Q: What does r2SCAN give for TlV2SbO8 (Pnma)?
A: The hole effective mass along the a axis is 9.1 m0, the hole eff. mass (b direction) is 12 m0 and the hole effective mass along c is 20 m0.

Task: estimate the r2SCAN+rVV10 result for Rb2ZrS3 (Cmcm).
Answer: hole effective mass along c 0.36 m0, hole eff. mass (b direction) 1.3 m0 and hole effective mass along the a axis 23 m0

Q: What does r2SCAN give for CaBiO2F (P21/m)?
A: The hole effective mass along the a axis is 0.73 m0, the hole eff. mass (b direction) is 1.1 m0 and the out-of-plane hole effective mass (⊥ ab) is 45 m0.

Task: estimate the r2SCAN+rVV10 result for Sc3TeCl7 (P3m1).
Answer: hole effective mass in the ab plane 2.5 m0 and hole effective mass along c 5.7 m0

Task: estimate the r2SCAN+rVV10 result for C26H16F8P2 (P-1).
Answer: hole effective mass at 2° from the a axis 1.4 m0 and hole effective mass at 15° from [011] 23 m0

Q: What does r2SCAN+rVV10 give for SrSnTeSe (Pmm2)?
A: The hole eff. mass (b direction) is 0.058 m0, the hole effective mass along c is 0.65 m0 and the hole effective mass along the a axis is 0.84 m0.

Q: What does r2SCAN give for β-CeZnPO?
A: The hole effective mass in the ab plane is 20 m0.

Q: What does r2SCAN+rVV10 give for Hg2NpO4 (P-1)?
A: The hole effective mass at 24° from the a axis is 0.42 m0, the hole effective mass at 10° from [111] is 1.7 m0 and the hole effective mass at 4° from [11−1] is 6.8 m0.

Task: estimate the r2SCAN+rVV10 result for Tl2HCl3 (P-1).
Answer: hole eff. mass (b direction) 0.59 m0, valence-band hole effective mass at an angle of 24° to the reciprocal axis a* 2.8 m0 and hole effective mass at 4° from [10−1] 14 m0

Q: What does r2SCAN+rVV10 give for C9H11Cd2NO13 (P-1)?
A: The hole effective mass at 11° from [110] is 2.7 m0 and the hole effective mass at 9° from [1−10] is 5.8 m0.

Q: What does r2SCAN+rVV10 give for C5H4ClN3O2 (Pnma)?
A: The hole effective mass along c is 4.3 m0 and the hole eff. mass (b direction) is 19 m0.

Task: estimate the r2SCAN+rVV10 result for Rb3Sr2NpTe6 (C2/m).
Answer: hole effective mass at 4° from the a axis 2.5 m0, hole eff. mass (b direction) 4.4 m0 and effective hole mass along a direction tilted 4° from the normal to the a–b plane 5.5 m0

Task: estimate the r2SCAN result for Ag2Mg2TeO6 (C2/m).
Answer: mh* along [10−1] 1.1 m0, hole eff. mass (b direction) 1.9 m0 and hole effective mass at 9° from [101] 6.7 m0

Task: estimate the r2SCAN+rVV10 result for C11H10Cl4N2Pd (P-1).
Answer: mh* along [10−1] 3.1 m0 and hole effective mass at 7° from [1−11] 28 m0

Task: estimate the r2SCAN result for BiOSe (I4/mmm).
Answer: hole effective mass in the ab plane 0.50 m0 and hole effective mass along c 3.2 m0

Task: estimate the r2SCAN+rVV10 result for InAl3Te4 (P63mc).
Answer: hole effective mass in the ab plane 1.4 m0 and hole effective mass along c 0.16 m0

Q: What does r2SCAN+rVV10 give for AuCl (P42/ncm)?
A: The hole effective mass in the ab plane is 0.54 m0 and the hole effective mass along c is 12 m0.

Q: What does r2SCAN+rVV10 give for C16H12O2S (P-1)?
A: The hole effective mass along the a axis is 3.1 m0.

Task: estimate the r2SCAN result for In3TaO7 (P-1).
Answer: hole effective mass at 12° from [11−1] 1.5 m0, hole effective mass at 3° from [1−10] 2.5 m0 and hole effective mass at 14° from [011] 11 m0

Task: estimate the r2SCAN result for KAlP4O12 (C2/m).
Answer: mh* (5° from c) 5.3 m0, valence-band hole effective mass at an angle of 5° to the reciprocal axis a* 22 m0 and hole eff. mass (b direction) 38 m0

Task: estimate the r2SCAN+rVV10 result for Ge3As2Se6 (R-3m).
Answer: hole effective mass in the ab plane 0.21 m0 and hole effective mass along c 2.8 m0

Q: What does r2SCAN+rVV10 give for K2TbErSe4 (P2/m)?
A: The hole eff. mass (b direction) is 0.50 m0, the hole effective mass along the a axis is 0.50 m0 and the out-of-plane hole effective mass (⊥ ab) is 3.0 m0.

Q: What does r2SCAN+rVV10 give for AgPdCl4 (P-1)?
A: The hole effective mass at 6° from the a axis is 2.6 m0, the hole effective mass at 9° from [1−1−1] is 6.0 m0 and the hole effective mass at 2° from [01−1] is 23 m0.

Task: estimate the r2SCAN+U result for α-ferrous sulfate.
Answer: hole effective mass along c 3.5 m0